| formula | symmetry | functional | energy of mixing from FeTa2S6 and FeNb2S6 in the Cm structure [meV/atom] |
|---|---|---|---|
| triclinic FeTaNbS6 | P1 | BEEF-vdW | -0.400 |